Simulation summary

We ran r2SCAN ΔSCF on r2SCAN+rVV10 geometries on an N atom (bonded to 2 C and Ta; one of 2 alike) of intact adsorbed Ta(NMe2)5 on adsorbate-free Ru(0001) (θ = 0.99 nm⁻²) (remark: not checked against measurements; at best metastable, as a reacted form is lower) and found that its initial-state part of the N 1s shift (relative to N bonded to 2 C and Ta in gaseous Ta(NMe2)5, 1.44, 1.45 and 2.03 Å from its heavy neighbours, after adding the adsorbate-free surface's work function) is 1.85 eV. We ran r2SCAN ΔSCF on r2SCAN+rVV10 geometries on an N atom (bonded to 2 C and Ti; one of 2 alike) of intact adsorbed Ti(NMe2)4 on bare NiAl (110) substrate (θ = 1.08 nm⁻²) (remark: not checked against measurements) and found that its initial-state part of the N 1s shift (relative to N bonded to 2 C and Ti in gaseous Ti(NMe2)4, after adding the adsorbate-free surface's work function) is 2.09 eV. When an N atom (bonded to 3 Si at 1.73 to 1.86 Å; 3.0 Å from the defect's centre; 3.9 Å into the amorphous Si3N4 from the interface at the N face (000-1) of Al0.25Ga0.75N) at an N vacancy (charge +2; spin moment 1 μB; 1.8 Å into the amorphous Si3N4 from the interface at the N face (000-1) of Al0.25Ga0.75N) in a stack of Si3N4/Al0.25Ga0.75N (polar faces) is calculated with PBEsol ΔSCF on HSE06 geometries (remark: atoms' shifts narrowly missed their lab check; one small model of the interface; includes this model's interface dipole), the N 1s core-level shift in the initial-state approximation, relative to the average for atoms inside the Al0.25Ga0.75N in the absence of the defect is 0.75 eV and the final-state contribution to the N 1s binding-energy shift relative to the mean line inside defect-free Al0.25Ga0.75N is 0.39 eV. When an N atom (in Cl2H2MoNO; bonded to 2 H and Mo; donating an H bond to O) of the adsorbed product of the step O-MoOCl3* + NH3 → O-MoOCl2(NH2)* + HCl (earlier: MoOCl4 binds at O-H and loses Cl as HCl) on (101) surface of α-cristobalite SiO2 with a single-silanol density of 4.9 nm⁻² (θ = 0.61 nm⁻²) is calculated with r2SCAN ΔSCF on r2SCAN+rVV10 geometries (remark: not checked against measurements; the product may have lower forms), the initial-state term of ΔE_B(N 1s) relative to N attached to 3 H in NH3 gas is 1.95 eV. When an N atom (in C4H12HfN2; bonded to 2 C and Hf; one of 2 alike) of the adsorbed product of the step O-H* + O-Hf(NMe2)3* → (O)2Hf(NMe2)2* + HNMe2 (earlier: Hf(NMe2)4 binds at O-H and loses NMe2 as HNMe2) on hydroxylated hexagonal La2O3(0001) (10.0 OH/nm²) (θ = 0.83 nm⁻²) is calculated with r2SCAN ΔSCF on r2SCAN+rVV10 geometries (remark: not checked against measurements; one of several forms of this termination; the surface is metastable, as it has a lower form; the product may have lower forms), the initial-state (IS) shift of the N 1s core-electron binding energy from that of N attached to 2 C and Hf in gaseous Hf[N(CH₃)₂]₄ is -1.31 eV. When an N atom (in C7H18NSi, which has no bond to the surface; bonded to H, 2 C and Si; donating an H bond to O) of reacted trimethyl(pyrrolidino)silane (turned into C7H18NSi (with H from the slab, with no bond to the surface)) on (111)-oriented TiN with O on every N site of the next growth layer and H attached to one of every three such O atoms (θ = 1.08 nm⁻²) is calculated with r2SCAN ΔSCF on r2SCAN+rVV10 geometries (remark: not checked against measurements; an idealized termination; other products may be lower), the initial-state part of the N 1s shift (relative to N bonded to 2 C and Si in gaseous SiMe3(NC4H8), after adding the adsorbate-free surface's work function) is 3.37 eV. When an N atom (in N2, which has no bond to the surface; bonded to N; one of 2 alike) of reacted N2O (split into N2 (with no bond to the surface) and O (on Si)) on Si0.5Ge0.5(100)-(2×1) slab whose dimer atoms each carry one H (θ = 0.82 nm⁻²) is calculated with r2SCAN ΔSCF on r2SCAN+rVV10 geometries (remark: not checked against measurements; one random arrangement of the alloy; other products may be lower), the initial-state component of the N 1s binding-energy shift with respect to N bonded to one other N in the free N2O molecule is 0.10 eV. We ran r2SCAN ΔSCF on r2SCAN+rVV10 geometries on an N atom (bonded to 2 C and Ti) of intact adsorbed Ti(NMe2)4 on adsorbate-free Ir(111) (θ = 0.98 nm⁻²) (remark: not checked against measurements) and found that its initial-state part of the N 1s shift (relative to N bonded to 2 C and Ti in gaseous Ti(NMe2)4, after adding the adsorbate-free surface's work function) is 2.21 eV. When an N atom (in C6H18N3Si; bonded to 2 C and Si) of reacted SiH(NMe2)3 (split into C6H18N3Si (on Co and Si) and H (on Co)) on adsorbate-free CoSi2(111) cut to expose an intact Si-Co-Si sandwich layer (θ = 0.91 nm⁻²) is calculated with r2SCAN ΔSCF on r2SCAN+rVV10 geometries (remark: not checked against measurements; other products may be lower), the initial-state part of the N 1s shift (relative to N bonded to 2 C and Si in gaseous SiH(NMe2)3, after adding the adsorbate-free surface's work function) is 2.29 eV. When an N atom (bonded to 2 C and Ta; one of 2 alike) of intact adsorbed Ta(NMe2)5 on adsorbate-free Mo(110) (θ = 0.89 nm⁻²) is calculated with r2SCAN ΔSCF on r2SCAN+rVV10 geometries (remark: not checked against measurements; partly dissociated, with a bond stretched by over 18%; at best metastable, as a reacted form is lower), the initial-state part of the N 1s shift (relative to N bonded to 2 C and Ta in gaseous Ta(NMe2)5, 1.45, 1.45 and 1.98 Å from its heavy neighbours, after adding the adsorbate-free surface's work function) is 1.05 eV. We ran r2SCAN ΔSCF on r2SCAN+rVV10 geometries on an N atom (bonded to H and 2 C) of intact adsorbed imidazole on Si(100)-(2×1), with one Cl on each dimer atom (coverage 0.85 per nm²) (remark: not checked against measurements; a bond of the surface opens) and found that its initial-state part of the N 1s shift (relative to N bonded to H and 2 C in gaseous imidazole) is 2.57 eV. When an N atom (bonded to 3 Si at 1.71 to 1.78 Å; 1.8 Å from the defect's centre; 0.6 Å into the amorphous Si3N4 from the interface) at a Si dangling bond (backed by three N) (charge 0; spin moment 1 μB; 2.3 Å into the amorphous Si3N4 from the interface) in a stack of SiO2 on Si3N4 (model 2) is calculated with PBEsol ΔSCF on HSE06 geometries (remark: atoms' shifts narrowly missed their lab check; one small model of the interface), the N 1s binding energy shift due to initial-state effects, relative to the line averaged over the interior of the amorphous Si3N4 before the defect is introduced is 0.23 eV and the final-state contribution to the N 1s core-level shift relative to the mean line inside defect-free amorphous Si3N4 is 0.11 eV. When an N atom (bonded to 2 C) of intact adsorbed 1,2,4-triazole on adsorbate-free Cu(111) (θ = 1.14 nm⁻²) is calculated with r2SCAN ΔSCF on r2SCAN+rVV10 geometries (remark: not checked against measurements), the initial-state part of the N 1s shift (relative to N bonded to 2 C in gaseous triazole, after adding the adsorbate-free surface's work function) is 1.34 eV. We ran r2SCAN ΔSCF on r2SCAN+rVV10 geometries on an N atom (in C8H23HfN4; bonded to 2 C and Hf) of reacted Hf(NMe2)4 (split into C8H23HfN4 (on W) and H (on W)) on adsorbate-free W(110) (θ = 0.88 nm⁻²) (remark: not checked against measurements; other products may be lower) and found that its initial-state contribution to the N 1s core-level shift relative to N bonded to 2 C and Hf in gas-phase Hf(NMe2)4, with the work function of the adsorbate-free surface added is 1.71 eV. When C substituting for N (CN) in zinc-blende BN (charge +1, atom: N with 4 B at 1.51 to 1.62 Å, 2.6 Å from the defect) is calculated with r2SCAN ΔSCF (remark: such values missed their lab check), the initial-state N 1s binding-energy shift with respect to the pristine crystal is 1.04 eV. When an N atom (bonded to 2 N, and to Hf of the surface) of intact adsorbed benzotriazole on amorphous HfO2 with a surface OH density of 6.7 nm⁻² (θ = 0.84 nm⁻²) is calculated with r2SCAN ΔSCF on r2SCAN+rVV10 geometries (remark: not checked against measurements; one small patch, and a learned potential made the glass), the initial-state part of the N 1s shift (relative to N bonded to 2 N in gaseous benzotriazole) is 0.81 eV. When an N atom (bonded to 2 C and Si; one of 2 alike) of intact adsorbed SiH(NMe2)3 on pristine NiSi(010) in the Pnma setting with b as the smallest lattice parameter (θ = 0.89 nm⁻²) is calculated with r2SCAN ΔSCF on r2SCAN+rVV10 geometries (remark: not checked against measurements; the thin slab distorts; the surface is metastable, as it has a lower form; at best metastable, as a reacted form is lower), the initial-state part of the N 1s shift (relative to N bonded to 2 C and Si in gaseous SiH(NMe2)3, after adding the adsorbate-free surface's work function) is 1.53 eV.